Calculated properties

Calculations on an O atom (neighbours Ga at 1.81 Å (which has 4 O), Zn at 1.89 Å (4 O), Zn at 1.94 Å (4 O)) in a-InGaZnO (In:Ga:Zn = 5:1:6) (defect-free, quenched sample 6, 1 eV broadening, energy scale calibrated to ZnO's measured peak) with r2SCAN with a full core hole (remark: such values missed their lab check; a learned potential made the glass) yield a X-ray absorption onset E_onset at the O K edge (0.25 Mb criterion) of 532.07 eV, a center of gravity of the O K-edge absorption from 528 to 548 eV of 538.80 eV, a position of the 1st of 3 absorption peaks at the O K edge of 535.7 eV, a hν at the 2nd of 3 O K-edge absorption maxima of 538.0 eV and an E_peak (O K-edge absorption, peak 3 of 3) of 546.3 eV.

With r2SCAN with a full core hole, we obtain for an O atom (neighbours Ga at 1.82 Å (which has 5 O), In at 2.10 Å (5 O), In at 2.21 Å (5 O)) in In-Ga-O in the amorphous phase (In:Ga at. ratio 1:2) (defect-free, quenched sample 8, 1 eV broadening, energy scale calibrated to ZnO's measured peak) (remark: such values missed their lab check; a learned potential made the glass) a X-ray absorption onset E_onset at the O K edge (0.25 Mb criterion) of 532.08 eV, a center of gravity of the O K-edge absorption from 528 to 548 eV of 538.19 eV, a position of the 1st of 4 absorption peaks at the O K edge of 533.6 eV, a hν at the 2nd of 4 O K-edge absorption maxima of 535.9 eV, an E_peak (O K-edge absorption, peak 3 of 4) of 538.4 eV and an O K-edge XAS peak position (4th of 4 peaks) of 545.9 eV.

Calculations on an O atom (neighbours Ga at 1.91 Å (which has 5 O), Zn at 2.12 Å (4 O), In at 2.12 Å (5 O), In at 2.37 Å (6 O); 2.41 Å from the defect) at an O vacancy (charge +2; the missing O was bonded to 2 Ga and 1 Zn; nearest metals Ga at 1.9 Å, Zn at 2.1 Å, Ga at 2.6 Å, Ga at 3.4 Å and Ga at 3.4 Å) in amorphous In-Ga-Zn oxide (In:Ga:Zn = 1:4:1) (1 eV broadening, energy scale calibrated to ZnO's measured peak) with LAK with a full core hole on r2SCAN geometries (remark: such values missed their lab check; a learned potential made the glass; includes a lasting rearrangement of the glass) yield a X-ray absorption onset E_onset at the O K edge (0.25 Mb criterion) of 531.87 eV, a center of gravity of the O K-edge absorption from 528 to 548 eV of 538.38 eV, a position of the 1st of 3 absorption peaks at the O K edge of 534.6 eV, a hν at the 2nd of 3 O K-edge absorption maxima of 538.5 eV and an E_peak (O K-edge absorption, peak 3 of 3) of 545.6 eV.

Calculations on an O atom (neighbours Ga at 1.83 Å (which has 4 O), Ga at 1.88 Å (4 O), Zn at 2.06 Å (4 O); 2.06 Å from the defect) at an O vacancy (charge +2; the missing O was bonded to 3 Ga; nearest metals Ga at 2.1 Å, Ga at 2.1 Å, Ga at 2.6 Å, Ga at 2.8 Å and Zn at 2.9 Å) in amorphous Ga-Zn oxide (Ga:Zn = 2:1) (1 eV broadening, energy scale calibrated to ZnO's measured peak) with LAK with a full core hole on r2SCAN geometries (remark: such values missed their lab check; a learned potential made the glass) yield a X-ray absorption onset E_onset at the O K edge (0.25 Mb criterion) of 532.38 eV, a center of gravity of the O K-edge absorption from 528 to 548 eV of 538.36 eV, a position of the 1st of 2 absorption peaks at the O K edge of 534.1 eV and a hν at the 2nd of 2 O K-edge absorption maxima of 537.4 eV.

Calculations on an O atom (neighbours Ga at 1.78 Å (which has 4 O), Ga at 1.95 Å (5 O), Ga at 1.96 Å (5 O)) in amorphous InGaZnO4 (cooled at 270 K/ps) (defect-free, quenched sample 7, 1 eV broadening, energy scale calibrated to ZnO's measured peak) with LAK with a full core hole on r2SCAN geometries (remark: such values missed their lab check; a learned potential made the glass) yield a X-ray absorption onset E_onset at the O K edge (0.25 Mb criterion) of 532.44 eV, a center of gravity of the O K-edge absorption from 528 to 548 eV of 538.80 eV, a position of the 1st of 4 absorption peaks at the O K edge of 535.2 eV, a hν at the 2nd of 4 O K-edge absorption maxima of 537.8 eV, an E_peak (O K-edge absorption, peak 3 of 4) of 540.2 eV and an O K-edge XAS peak position (4th of 4 peaks) of 544.0 eV.

With r2SCAN with half a core hole, we obtain for an O atom (neighbours Ga at 1.85 Å (which has 4 O), Zn at 2.06 Å (3 O), In at 2.12 Å (5 O), Zn at 2.16 Å (4 O); 2.47 Å from the defect) at an O vacancy (charge 0; the missing O was bonded to 1 Ga and 2 Zn; nearest metals Ga at 1.4 Å, Zn at 1.5 Å, Zn at 2.1 Å, Zn at 3.1 Å and In at 3.5 Å) in a-InGaZnO (In:Ga:Zn = 2:1:3) (1 eV broadening, energy scale calibrated to ZnO's measured peak) (remark: such values missed their lab check; a learned potential made the glass) a X-ray absorption onset E_onset at the O K edge (0.25 Mb criterion) of 531.76 eV, a center of gravity of the O K-edge absorption from 528 to 548 eV of 538.93 eV, a position of the 1st of 3 absorption peaks at the O K edge of 534.8 eV, a hν at the 2nd of 3 O K-edge absorption maxima of 537.3 eV and an E_peak (O K-edge absorption, peak 3 of 3) of 540.7 eV.

Calculations on the O atom (of those within 4 Å) whose 1s level changes most at an O vacancy (charge 0) in amorphous In-Ga-Zn oxide (In:Ga:Zn = 1:1:2) with r2SCAN with a full core hole (remark: such values missed their lab check; a learned potential made the glass; some sites may ionize in a larger cell; some sites aren't minima in HSE06; some sites include a lasting rearrangement of the glass) yield an arithmetic mean of the oxygen K-edge onsets of 32 sites (defined at 0.25 Mb, 1 eV spectral broadening, energy axis calibrated with the measured ZnO peak) of 531.91 eV, an O K-edge onset (σ = 0.25 Mb, 1 eV broadening, calibrated to expt. ZnO peak, min. of 32 sites) of 530.80 eV, an upper end of the range of oxygen K-edge onsets across 32 sites (defined at 0.25 Mb, 1 eV spectral broadening, energy axis calibrated with the measured ZnO peak) of 532.70 eV, a SD (1σ) of the O K-edge XANES onset energy over 32 sites of 0.43 eV, an O K-edge absorption onset averaged over the 4 sites bonded to 2 Ga and 1 Zn (0.25 Mb threshold, 1 eV broadening, calibrated to the measured ZnO peak) of 532.27 eV and an O K-edge absorption onset averaged over the 3 sites bonded to 1 Ga and 3 Zn (0.25 Mb threshold, 1 eV broadening, calibrated to the measured ZnO peak) of 532.39 eV.

Calculations on an O atom (neighbours Ga at 1.87 Å (which has 4 O), Zn at 1.96 Å (4 O), Zn at 2.03 Å (4 O), Zn at 2.12 Å (4 O); 2.69 Å from the defect) at an O vacancy (charge +2; the missing O was bonded to 1 Ga and 2 Zn; nearest metals Zn at 2.3 Å, Zn at 2.6 Å, Ga at 2.9 Å, Zn at 3.1 Å and Zn at 3.1 Å) in Ga-Zn-O in the amorphous phase (Ga:Zn at. ratio 1:2) (1 eV broadening, energy scale calibrated to ZnO's measured peak) with r2SCAN with a full core hole (remark: such values missed their lab check; a learned potential made the glass) yield a X-ray absorption onset E_onset at the O K edge (0.25 Mb criterion) of 532.78 eV, a center of gravity of the O K-edge absorption from 528 to 548 eV of 538.43 eV, a position of the 1st of 2 absorption peaks at the O K edge of 535.9 eV and a hν at the 2nd of 2 O K-edge absorption maxima of 543.9 eV.

Calculations on an O atom (neighbours Zn at 1.92 Å (which has 4 O), Zn at 1.99 Å (4 O), Zn at 2.06 Å (4 O), In at 2.28 Å (6 O)) in In-Zn-O in the amorphous phase (In:Zn at. ratio 1:2) (defect-free, quenched sample 5, 1 eV broadening, energy scale calibrated to ZnO's measured peak) with LAK with a full core hole on r2SCAN geometries (remark: such values missed their lab check; a learned potential made the glass) yield a X-ray absorption onset E_onset at the O K edge (0.25 Mb criterion) of 531.83 eV, a center of gravity of the O K-edge absorption from 528 to 548 eV of 538.29 eV, a position of the 1st of 3 absorption peaks at the O K edge of 534.4 eV, a hν at the 2nd of 3 O K-edge absorption maxima of 538.3 eV and an E_peak (O K-edge absorption, peak 3 of 3) of 545.5 eV.

Calculations on an O atom (neighbours In at 2.15 Å (which has 6 O), In at 2.17 Å (5 O), In at 2.28 Å (6 O), In at 2.37 Å (5 O); 2.5 Å from the defect) at an O vacancy (charge +2; the missing O was bonded to 3 In; nearest metals In at 2.3 Å, In at 2.7 Å, In at 2.8 Å, Zn at 2.9 Å and Zn at 3.0 Å) in In-Zn-O in the amorphous phase (In:Zn at. ratio 2:1) (1 eV broadening, energy scale calibrated to ZnO's measured peak) with r2SCAN with half a core hole (remark: such values missed their lab check; a learned potential made the glass; includes a lasting rearrangement of the glass) yield a X-ray absorption onset E_onset at the O K edge (0.25 Mb criterion) of 530.89 eV, a center of gravity of the O K-edge absorption from 528 to 548 eV of 538.20 eV, a position of the 1st of 3 absorption peaks at the O K edge of 533.6 eV, a hν at the 2nd of 3 O K-edge absorption maxima of 537.2 eV and an E_peak (O K-edge absorption, peak 3 of 3) of 539.5 eV.

With r2SCAN with a full core hole, we obtain for an O atom (neighbours Zn at 1.91 Å (which has 4 O), In at 2.04 Å (5 O), In at 2.11 Å (5 O)) in a-InGaZnO (In:Ga:Zn = 3:1:2) (defect-free, quenched sample 5, 1 eV broadening, energy scale calibrated to ZnO's measured peak) (remark: such values missed their lab check; a learned potential made the glass) a X-ray absorption onset E_onset at the O K edge (0.25 Mb criterion) of 531.45 eV, a center of gravity of the O K-edge absorption from 528 to 548 eV of 538.55 eV, a position of the 1st of 3 absorption peaks at the O K edge of 533.0 eV, a hν at the 2nd of 3 O K-edge absorption maxima of 537.5 eV and an E_peak (O K-edge absorption, peak 3 of 3) of 543.1 eV.

Calculations on an O atom (of a hydroxyl; neighbours In at 2.12 Å (which has 6 O), In at 2.26 Å (6 O); H at 0.976 Å; 0.98 Å from the defect) at interstitial H (charge +1; as a hydroxyl; nearest metals Ga at 2.5 Å, In at 2.6 Å, In at 2.7 Å, In at 2.8 Å and In at 2.8 Å) in a-InGaZnO (In:Ga:Zn = 3:2:1) (1 eV broadening, energy scale calibrated to ZnO's measured peak) with r2SCAN with half a core hole (remark: such values missed their lab check; a learned potential made the glass) yield a X-ray absorption onset E_onset at the O K edge (0.25 Mb criterion) of 533.52 eV, a center of gravity of the O K-edge absorption from 528 to 548 eV of 540.01 eV, a position of the 1st of 3 absorption peaks at the O K edge of 536.5 eV, a hν at the 2nd of 3 O K-edge absorption maxima of 540.4 eV and an E_peak (O K-edge absorption, peak 3 of 3) of 546.0 eV.